InSbO₃ in R3m was studied in PBEsol, where its elastic stiffness c13 equals 39.41 GPa, its elastic stiffness c33 equals 93.12 GPa, its elastic stiffness c44 equals 16.36 GPa, its ν (Hill average) equals 0.359, its aggregate compressional wave velocity VP equals 4.311 km/s and its shear sound speed (polycrystalline) equals 2.021 km/s. Within HSE06, MgZr₂Rh in P4mm is found to have an elastic stiffness c13 of 66.89 GPa, an elastic stiffness c33 of 124.6 GPa, an elastic stiffness c44 of 67.33 GPa, a ν (Hill average) of 0.258, an aggregate compressional wave velocity VP of 5.136 km/s and a shear sound speed (polycrystalline) of 2.934 km/s. Within r²SCAN, In₂GaAl₂P₅ in I4̄m2 is found to have an elastic stiffness c13 of 59.95 GPa, an elastic stiffness c33 of 119.1 GPa, an elastic stiffness c44 of 57.48 GPa, a ν (Hill average) of 0.265, a Vickers hardness (empirical model) of 6.731 GPa and an aggregate compressional wave velocity VP of 6.084 km/s. Within PBEsol, BaNiCu₂ in R3m is found to have an elastic stiffness c13 of 21.56 GPa, an elastic stiffness c33 of 104.6 GPa, an elastic stiffness c44 of 8.58 GPa and a ν (Hill average) of 0.330.